Calculated properties

BRh₂RuZr (space group #123); r2SCAN; elastic tensor component C11 461 GPa; elastic tensor component C12 126 GPa; elastic tensor component C13 136 GPa; elastic tensor component C33 456 GPa; elastic tensor component C44 109 GPa; elastic tensor component C66 76.2 GPa
BaO₆RhTe (space group #149); r2SCAN; elastic tensor component C11 197 GPa; elastic tensor component C12 105 GPa; elastic tensor component C13 55.5 GPa; elastic tensor component C33 114 GPa; elastic tensor component C44 34.9 GPa; elastic tensor component C15 -15.5 GPa
CaN₂Ti (space group #59); r2SCAN; elastic tensor component C44 82.6 GPa; elastic tensor component C55 48.4 GPa; elastic tensor component C66 123 GPa
BaIr3Ga2 (space group P6/mmm); r2SCAN; elastic tensor component C11 245 GPa; elastic tensor component C12 80.4 GPa; elastic tensor component C13 122 GPa; elastic tensor component C33 271 GPa; elastic tensor component C44 78.7 GPa
BPdRh₂Y (space group #123); r2SCAN; elastic tensor component C11 328 GPa; elastic tensor component C12 129 GPa; elastic tensor component C13 106 GPa; elastic tensor component C33 325 GPa; elastic tensor component C44 54.5 GPa; elastic tensor component C66 89.1 GPa
Ag₂S₂SeTe (space group #9); r2SCAN; elastic tensor component C11 53.3 GPa; elastic tensor component C12 26.1 GPa; elastic tensor component C13 15.3 GPa; elastic tensor component C22 65.8 GPa; elastic tensor component C23 22.5 GPa; elastic tensor component C33 37.5 GPa
Ca₃GeS₄ (space group #25); r2SCAN; elastic tensor component C11 114 GPa; elastic tensor component C12 21.9 GPa; elastic tensor component C13 44.8 GPa; elastic tensor component C22 132 GPa; elastic tensor component C23 19.8 GPa; elastic tensor component C33 104 GPa
C₃GaTi₆ (space group #11); r2SCAN; elastic tensor component C46 21.0 GPa
Au₄Ca₃Cu₂ (space group #12); r2SCAN; elastic tensor component C11 88.4 GPa; elastic tensor component C12 67.2 GPa; elastic tensor component C13 48.1 GPa; elastic tensor component C22 129 GPa; elastic tensor component C23 57.0 GPa; elastic tensor component C33 98.3 GPa
Ag2CuSnSe3S (space group Cm); r2SCAN+rVV10; elastic tensor component C46 -0.3 GPa
La₄NPTe₂ (space group #10); r2SCAN+rVV10; elastic tensor component C11 124 GPa; elastic tensor component C12 43.6 GPa; elastic tensor component C13 56.3 GPa; elastic tensor component C22 120 GPa; elastic tensor component C23 56.0 GPa; elastic tensor component C33 124 GPa
Mg₄S₈Sc₃ (space group #12); r2SCAN; elastic tensor component C11 173 GPa; elastic tensor component C12 38.3 GPa; elastic tensor component C13 38.0 GPa; elastic tensor component C22 171 GPa; elastic tensor component C23 38.0 GPa; elastic tensor component C33 162 GPa
Cu₆La₂P₅ (space group #139); r2SCAN; elastic tensor component C11 207 GPa; elastic tensor component C12 46.5 GPa; elastic tensor component C13 83.5 GPa; elastic tensor component C33 124 GPa; elastic tensor component C44 36.4 GPa; elastic tensor component C66 45.8 GPa
RhV (space group #65); r2SCAN; elastic tensor component C11 363 GPa; elastic tensor component C12 194 GPa; elastic tensor component C13 133 GPa; elastic tensor component C22 362 GPa; elastic tensor component C23 129 GPa; elastic tensor component C33 400 GPa
S₄Sc₄Se (space group #12); r2SCAN; elastic tensor component C44 45.8 GPa; elastic tensor component C55 45.6 GPa; elastic tensor component C66 63.1 GPa; elastic tensor component C15 0.8 GPa; elastic tensor component C25 -6.5 GPa; elastic tensor component C35 24.4 GPa
SrWO2N (space group P1); r2SCAN; elastic tensor component C11 352 GPa; elastic tensor component C12 113 GPa; elastic tensor component C13 144 GPa; elastic tensor component C22 380 GPa; elastic tensor component C23 124 GPa; elastic tensor component C33 344 GPa
GdMoC2 (space group Pnma); r2SCAN; elastic tensor component C44 113 GPa; elastic tensor component C55 132 GPa; elastic tensor component C66 116 GPa
cesium dodecaborate (Cs₂B₁₂H₁₂) (space group #202); r2SCAN; elastic tensor component C11 15.9 GPa; elastic tensor component C12 8.0 GPa; elastic tensor component C44 5.9 GPa
BaSiSr (space group #62); r2SCAN; elastic tensor component C11 45.0 GPa; elastic tensor component C12 15.2 GPa; elastic tensor component C13 21.6 GPa; elastic tensor component C22 52.7 GPa; elastic tensor component C23 21.3 GPa; elastic tensor component C33 49.3 GPa
Ba₃O₉ScSn₂ (space group #164); r2SCAN; elastic tensor component C11 251 GPa; elastic tensor component C12 90.2 GPa; elastic tensor component C13 95.0 GPa; elastic tensor component C33 254 GPa; elastic tensor component C44 87.2 GPa; elastic tensor component C14 -5.9 GPa
Hf3Pt4 (space group R-3); r2SCAN; elastic tensor component C11 249 GPa; elastic tensor component C12 186 GPa; elastic tensor component C13 159 GPa; elastic tensor component C33 320 GPa; elastic tensor component C44 40.6 GPa; elastic tensor component C14 -0.5 GPa
Fe₂Mn₅ (space group #15); r2SCAN; elastic tensor component C46 32.9 GPa
ErMn₂O₅ (space group #55); r2SCAN+U; elastic tensor component C44 103 GPa; elastic tensor component C55 91.3 GPa; elastic tensor component C66 83.7 GPa
Ga₄Ni₂Y₃ (space group #12); r2SCAN; elastic tensor component C46 -2.0 GPa